Computed values

adsorbate-free Ru(0001), F atom (in F3S; bonded to S; F-S 1.69 Å) of reacted SF4 (split into F3S (on Ru) and F (on Ru)), surface concentration Γ = 0.99 nm⁻² by PBEsol ΔSCF on r²SCAN+rVV10 geometries (remark: its lab check passed, but had no case like this; other products may be lower) -> F 1s XPS peak position on a Fermi-referenced binding-energy scale calibrated with one measured line 683.72 eV
amorphous Al2O3 with 7.2 OH per nm², reaction O-H* + Ru(chd)(CO)3 → O-Ru(CO)3(chd·H)* (Ru(chd)(CO)3 = tricarbonyl(1,3-cyclohexadiene)ruthenium), 1.11 nm² cell by HSE06-D3(BJ)//r²SCAN+rVV10 (remark: not checked against measurements; one patch of a glass that a learned potential made; the slab has a lower form) -> reaction energy from the separated reactants to the adsorbed products 0.19 eV
amorphous Ga2O3, Ga atom (bonded to 5 O at 1.85 to 2.02 Å) (the 2nd highest in coupling of 3 such), defect-free, quenched sample 2 by DFT (r2SCAN) (remark: such values missed their lab check; a learned potential made the glass) -> quadrupole interaction constant C_Q of the ⁷¹Ga nucleus -12.5 MHz, η_Q 0.52
Cl⁻ production by DEA to gas-phase TiHCl with TiH as the neutral fragment by ωB97M-V//ωB97X-D3(BJ) (remark: not checked against measurements) -> 0 K thermochemical threshold energy 1.32 eV
amorphous InGaZnO4 of low density (5.53 g/cm³), In atom (with a share of the trapped electrons; neighbours O at 2.18, 2.18, 2.22, 2.28 and 2.46 Å; nearest metal Zn at 2.89 Å; 3.85 Å from the defect) at interstitial H (charge -1; as a hydroxyl; nearest metals Ga at 2.3 Å, Zn at 2.4 Å, Zn at 2.7 Å, Ga at 2.8 Å and In at 2.9 Å) by HSE06 on r²SCAN geometries (remark: such values missed their lab check, which had only other elements; a learned potential made the glass; metals trap two of the electrons, and in HSE06 such forms are almost never as stable as charge +1) -> C_Q(¹¹⁵In) 216 MHz, η_Q 0.18
Ru at the (114)[1-10] Σ9 STGB of bcc Mo, Mo-site substitution, solute areal density 1.19 nm⁻² by LAK + Landauer transport (remark: the same calculation in r2SCAN missed its lab check on pure metals' clean boundaries; may not be converged) -> added area-specific resistance vs. the undoped boundary 0.028 fΩ m², RA product 0.987 fΩ m², average probability of electron reflection 53.9 %, ballistic Landauer conductance per unit area 0.5461 ×10¹⁵ S/m²
HCOOH* dissociation to HCOO* and H* on the Rh(111) surface at a Cp precoverage of 1.9 nm⁻², supercell area of 1.57 nm² by harmonic transition-state theory on optB88-vdW//rev-vdW-DF2 (remark: the same calculation in rev-vdW-DF2 missed its lab check on clean surfaces' barriers; any barrier to entering the layer is left out) -> common logarithm of the reaction probability per surface collision from the gas phase at 300 °C, layer blocking not included 0.0
bare Pt(111), reaction RuCp2 → Ru(C5H5)* + C5H5* (RuCp2 = bis(cyclopentadienyl)ruthenium), 1.07 nm² cell, gas at 10 Pa by transition-state theory on rev-vdW-DF2//r²SCAN+rVV10 (remark: this method missed its lab check on sticking probabilities; a higher saddle may lie on the way; its electronic state is in doubt) -> log10 of the backward rate constant (s⁻¹) at 250 °C 7.2, log10 of the reaction probability per surface collision at 250 °C 0.0
LiBi (P4/mmm) by DFT (r2SCAN) -> unit-cell edge length a 3.3302 angstrom, unit-cell parameter c 4.3097 angstrom; vs measured: a = 3.361, c = 4.24 Å (α, L1_0)
amorphous SiO2 with 4.1 OH/nm², MoO2Cl2 adsorbed on a full inhibitor layer of bis(dimethylamino)dimethylsilane (bound by SiMe2(NMe2)2 + H* → SiC4H12N* + C2H7N; 2.1 per nm²), surface cell area 1.45 nm² by rev-vdW-DF2//r²SCAN+rVV10 (remark: not checked against measurements; one patch of a glass that a learned potential made; the slab has a lower form) -> energy of molecular adsorption, with negative values meaning bound -0.75 eV
silicon (100) surface, 2×1 dimer reconstruction, with one hydrogen atom on each dimer atom, reaction MoCl5 → MoCl5* (in which the surface's Si-Si bond parts), surface cell area 1.18 nm² by HSE06-D3(BJ)//r²SCAN+rVV10 (remark: r2SCAN+rVV10 missed its lab check on barriers; a spin crossing wasn't calculated; a structure isn't fully relaxed; other bonds change too) -> activation energy from the adsorbed state 0.66 eV, transition-state energy referenced to the reactants at infinite separation -0.34 eV
bare W(110), Mo atom (bonded to 5 Cl, and to 2 W of the surface) of intact adsorbed MoCl5, coverage 0.88 per nm² by RPBE ΔSCF on r²SCAN+rVV10 geometries (remark: not checked against measurements; may be in another magnetic state; at best metastable, as a reacted form is lower; less sure for a transition metal in a compound) -> Mo 3d5/2 binding energy plus the adsorbate-free surface's work function minus the 3d5/2 binding energy of Mo bonded to 6 C in gaseous molybdenum hexacarbonyl -2.12 eV
monoclinic hafnia, V_O, 3-coordinate O site, mean O–Hf bond length 2.08 Å, spin-only moments 0 μB (charge +2) and 1 μB (charge +1) by HISS (remark: the host also self-traps holes; such values missed their lab check) -> full width at half maximum of the emission band at 0 K for hole capture at charge +1 0.53 eV
CH3O* -> HCHO* + H* on IrSi(011) with Si termination, in the b < a < c setting by RPBE//rev-vdW-DF2 (remark: not checked against measurements) -> reaction energy relative to isolated adsorbed species, without coadsorbate interactions 0.61 eV
outward diffusion of O at the Al/Sc-terminated Al3Sc(111) surface, the most weakly bound atom of an adsorbed layer of 10.3 O atoms/nm² (9 per cell), with the others left on the surface, from its most stable site 2.15 to 4.3 Å deep to that up to 2.15 Å deep by RPBE on rescaled rev-vdW-DF2 geometries (remark: not checked against measurements; the layer reconstructs the surface, and other reconstructions may be lower; a lower minimum on the inner side makes the barrier from there higher) -> zero-point-exclusive overall barrier height 0.39 eV
cobalt monosilicide (#198), C trapped at a vacancy of Si, nearest neighbors of C: 7 Co by r²SCAN+rVV10 on rescaled r²SCAN geometries (remark: not checked against measurements) -> interstitial C–vacancy binding energy without zero-point correction (positive = attractive) 3.25 eV, E_b(C–vacancy) for interstitial C (positive = bound, incl. r²SCAN ZPE) 3.32 eV
Al_i in amorphous InGaZnO4, charge: +3, configurational average over supercells by PBEsol on r²SCAN geometries (remark: not checked against measurements; a learned potential made the glass; a lower path may be missing) -> migration barrier over 10 Å from the lowest-energy site 3.15 eV
WOCl4(a) + H(a) → WOCl3(a) + HCl(a) on tetragonal WSi2(112) (Si-terminated) by RPBE//rev-vdW-DF2 (remark: the saddle is only one stage's, and another may be higher; a lower path, on which other bonds change too, may exist; the barrier may be far too high, as the path may not begin at the reactant's lowest pose; DFT didn't follow the whole path) -> E_TS − E_IS, with the reactants adsorbed separately as the initial state 1.99 eV
polar orthorhombic (Pca21) ZrO2, (111) film at +2% biaxial strain, single domain, axis 1 the long one and 3 along the polarization as counted from fluorite by DFT (r2SCAN) (remark: not checked against measurements) -> second-order elastic constant C44 79 GPa, second-order elastic constant C55 60 GPa, second-order elastic constant C66 100 GPa
the reaction CCN* → C2* + N* on Ir(211) by harmonic transition-state theory on r²SCAN+rVV10//rev-vdW-DF2 (remark: the same calculation in rev-vdW-DF2 missed its lab check on barriers) -> log10(k_1/s⁻¹), forward step, T = 200 °C -3.0, log10(k_1/s⁻¹), forward step, T = 300 °C -0.3, log10(k_1/s⁻¹), forward step, T = 400 °C 1.6, log10 k_b (s⁻¹ per site, unit coverages) at 300 °C -8.6
La2Zn5Sn (Cmcm), r2SCAN structure, axes a < c < b by r²SCAN + Boltzmann transport with a constant relaxation time (remark: this method missed its lab check on Hall coefficients for a constant mean free path; the mean Hall coefficient's sign depends on the scattering that is assumed; so anisotropic that a polycrystal's value can lie far from the mean) -> ordinary Hall coefficient R_0 at 295 K in a weak field parallel to a (negative for electron-like carriers) -5.85 ×10⁻¹⁰ m³/C, normal Hall coefficient at 295 K (low field along b, negative for n-type conduction) 1.70 ×10⁻¹⁰ m³/C, low-field ordinary Hall coefficient R_H at 295 K for B ∥ c 7.70 ×10⁻¹⁰ m³/C, ordinary Hall effect (OHE) coefficient averaged over orientations at 295 K (weak field, negative for electrons) 1.18 ×10⁻¹⁰ m³/C
polar Pca2₁ phase of Hf0.5Zr0.5O2 with 6.25 cat.% Gd and compensating vacancies on 1.56% of O sites, cell and ions relaxed to zero stress, single Hf15Zr15Gd2O63 SQS cell by r²SCAN+rVV10 -> one third of the trace of the static dielectric tensor at fixed strain 23.1, ε_a at fixed strain (static, long axis) 20.0, low-frequency dielectric constant along [010], clamped cell 24.3, κ along the polar axis c (static, fixed strain) 24.9
gaseous C5Me5H, name: pentamethylcyclopentadiene by ωB97M-V//ωB97X-D3(BJ) -> carbon 2p content of the orbital vacated by vertical electron removal 89 %, hydrogen 1s content of the orbital vacated by vertical electron removal 10 %, RMS radius of the orbital vacated by vertical ionization 1.9 angstrom
F dopant at the O site of amorphous In-Ga-O with cation ratio In:Ga = 1:1, parent site O, CN = 3: Ga (1.83 Å), In (2.09 Å), In (2.10 Å) by HISS (remark: a learned potential made the glass; not checked against measurements; one site in one model; the ion has left its site, so it's more like an interstitial near a neutral vacancy) -> (+/-) charge transition level below the CBM -0.37 eV